Calculations on AcCuF<sub>6</sub> [R-3m] with DFT-PBEsol (remark: not the ground state; doubtful) yield a hole effective mass (harmonic mean over directions) of 1.526 m_e. With vdW-DF2, we obtain for CdI2-type SiS<sub>2</sub> (strained +2.25% in shear between [0001] and [11-20]) (remark: doubtful) a hole effective mass (harmonic mean over directions) of 1.165 m_e. With TASK, we obtain for InSeI [P3m1] a hole effective mass (harmonic mean over directions) of 1.125 m_e. With DFT-HSE06, we obtain for Ba<sub>2</sub>SeH<sub>2</sub> [I4/mmm] ([100] axis strained by +1.6%, remaining dimensions unchanged) (remark: doubtful: two programs disagree under PBEsol) a hole effective mass (harmonic mean over directions) of 1.925 m_e. With DFT-PBEsol, we obtain for Li2AlBSe4 [I-4] a hole effective mass (harmonic mean over directions) of 0.437 m_e, a modulus of rigidity (Hill average) of 20.68 GPa, a Young's modulus (Voigt–Reuss–Hill average) of 54.13 GPa, a c<sub>11</sub> of 74.05 GPa and a c<sub>12</sub> of 25.98 GPa. With DFT (LDA), we obtain for BaSiCl6 [Fm-3m] (remark: doubtful) a hole effective mass (harmonic mean over directions) of 2.446 m_e. Calculations on Sr<sub>3</sub>Ti<sub>2</sub>O<sub>7</sub> [Imm2] (lattice fixed to that of Ca<sub>3</sub>Ti<sub>2</sub>O<sub>7</sub>) with DFT (LDA) yield a hole effective mass (harmonic mean over directions) of 1.311 m_e. With mTASK, we obtain for MgInGaTe4 [I-4] a hole effective mass (harmonic mean over directions) of 0.322 m_e. With DFT-r2SCAN, we obtain for Cs2ScI5 [P4/mmm] (-0.75% uniaxial strain along [001]) (remark: doubtful) a hole effective mass (harmonic mean over directions) of 0.923 m_e. With DFT-r2SCAN, we obtain for PbTi<sub>2</sub>SiO<sub>6</sub> [Fm-3m] (pressurized to 8 GPa) a hole effective mass (harmonic mean over directions) of 0.397 m_e. With mBJ, we obtain for MgZn<sub>2</sub>InGaO<sub>6</sub> [Pm] ((001)-plane biaxial strain: +1.5%) a hole effective mass (harmonic mean over directions) of 1.452 m_e. With DFT-r2SCAN, we obtain for Y<sub>6</sub>WO<sub>12</sub> [R-3] (remark: doubtful) a hole effective mass (harmonic mean over directions) of 2.190 m_e. With rSCAN, we obtain for chalcopyrite LiGaTe<sub>2</sub> a hole effective mass (harmonic mean over directions) of 0.376 m_e. Calculations on Mg3Sn2S3Te2 [R3m] with DFT-r2SCAN yield a hole effective mass (harmonic mean over directions) of 0.425 m_e. Calculations on Ba<sub>3</sub>ZnP<sub>2</sub>O [P4/mmm] (pressurized to 4.5 GPa) with HLE17 yield a hole effective mass (harmonic mean over directions) of 0.467 m_e. Calculations on CsMnBr<sub>3</sub> [P6<sub>3</sub>/mmc] ((0001)-plane biaxial strain: +2%) with BEEF-vdW (remark: not the ground state; doubtful) yield a hole effective mass (harmonic mean over directions) of 1.602 m_e.